Simulation summary

SrSeO3 (space group P1) by r2SCAN shifted to the HSE06 gap => long-wavelength index of refraction 1.64, high-frequency dielectric constant 2.70, n(589 nm) 1.66, optical birefringence (λ → ∞) 0.056, birefringence Δn at 589 nm 0.060, Abbe's number 43
Fr2PdF4 (space group P4/mmm) by r2SCAN shifted to the HSE06 gap => long-wavelength index of refraction 1.55, high-frequency dielectric constant 2.41, n(589 nm) 1.57, optical birefringence (λ → ∞) 0.028, birefringence Δn at 589 nm 0.029, Abbe's number 54
LaAg2SbSe4 (space group Imma) by r2SCAN+rVV10 shifted to the HSE06 gap => long-wavelength index of refraction 3.62, high-frequency dielectric constant 13.1, n(589 nm) 4.72, optical birefringence (λ → ∞) 0.073, birefringence Δn at 589 nm 0.419, direct absorption onset at α = 1 μm⁻¹ 1.50 eV
AgInZrS4 (space group Imma) by r2SCAN shifted to the HSE06 gap => long-wavelength index of refraction 2.80, high-frequency dielectric constant 7.86, n(589 nm) 3.29, optical birefringence (λ → ∞) 0.123, birefringence Δn at 589 nm 0.209, direct absorption onset at α = 1 μm⁻¹ 1.62 eV
Rb3CmSb2O6 (space group P-3m1) by r2SCAN shifted to the HSE06 gap => long-wavelength index of refraction 1.88, high-frequency dielectric constant 3.53, n(589 nm) 1.94, optical birefringence (λ → ∞) 0.066, birefringence Δn at 589 nm 0.081, Abbe's number 20
C11H16N4O (space group P-1) by r2SCAN+rVV10 shifted to the HSE06 gap => long-wavelength index of refraction 1.74, high-frequency dielectric constant 3.02, n(589 nm) 1.78, optical birefringence (λ → ∞) 0.327, birefringence Δn at 589 nm 0.373, Abbe's number 28
K2Cd2SeS2 (space group C2/m) by r2SCAN+rVV10 shifted to the HSE06 gap => long-wavelength index of refraction 2.14, high-frequency dielectric constant 4.58, n(589 nm) 2.30, optical birefringence (λ → ∞) 0.227, birefringence Δn at 589 nm 0.311, direct absorption onset at α = 1 μm⁻¹ 2.19 eV
Tl5ICl4 (space group C2/m) by r2SCAN+rVV10 shifted to the HSE06 gap => long-wavelength index of refraction 2.19, high-frequency dielectric constant 4.81, n(589 nm) 2.32, optical birefringence (λ → ∞) 0.006, birefringence Δn at 589 nm 0.007, Abbe's number 12
Na3PoF (space group Pm-3m) by r2SCAN shifted to the HSE06 gap with spin–orbit coupling => long-wavelength index of refraction 2.17, high-frequency dielectric constant 4.69, n(589 nm) 2.45, direct absorption onset at α = 1 μm⁻¹ 1.96 eV, calculated absorption threshold measured from the band-gap energy 0.19 eV, direct absorption onset at α = 10 μm⁻¹ 2.99 eV
CH3Cl3Sn (space group Pnma) by r2SCAN+rVV10 shifted to the HSE06 gap => long-wavelength index of refraction 1.73, high-frequency dielectric constant 2.98, n(589 nm) 1.76, optical birefringence (λ → ∞) 0.026, birefringence Δn at 589 nm 0.032, Abbe's number 34
C6H7N5O4S (space group P-1) by r2SCAN+rVV10 shifted to the HSE06 gap => long-wavelength index of refraction 1.73, high-frequency dielectric constant 2.98, n(589 nm) 1.76, optical birefringence (λ → ∞) 0.382, birefringence Δn at 589 nm 0.426, Abbe's number 27
NaDySeS (space group R3m) by r2SCAN shifted to the HSE06 gap => long-wavelength index of refraction 2.28, high-frequency dielectric constant 5.22, n(589 nm) 2.41, optical birefringence (λ → ∞) 0.125, birefringence Δn at 589 nm 0.164, Abbe's number 13
MgCd3Te4 (space group Amm2) by r2SCAN+rVV10 shifted to the HSE06 gap => long-wavelength index of refraction 2.56, high-frequency dielectric constant 6.57, n(589 nm) 2.91, optical birefringence (λ → ∞) 0.004, birefringence Δn at 589 nm 0.011, direct absorption onset at α = 1 μm⁻¹ 1.96 eV
K4TiO4 (space group P-1) by r2SCAN shifted to the HSE06 gap => long-wavelength index of refraction 1.67, high-frequency dielectric constant 2.80, n(589 nm) 1.70, optical birefringence (λ → ∞) 0.020, birefringence Δn at 589 nm 0.021, Abbe's number 36
Hg3ZrS2Cl6 (space group P21/c) by r2SCAN+rVV10 shifted to the HSE06 gap => long-wavelength index of refraction 2.14, high-frequency dielectric constant 4.58, n(589 nm) 2.23, optical birefringence (λ → ∞) 0.115, birefringence Δn at 589 nm 0.132, Abbe's number 18
MgMnSnCl6 (space group P-31c) by r2SCAN+U+rVV10 shifted to the HSE06 gap => long-wavelength index of refraction 1.95, high-frequency dielectric constant 3.79, n(589 nm) 2.01, optical birefringence (λ → ∞) 0.001, birefringence Δn at 589 nm 0.003, Abbe's number 20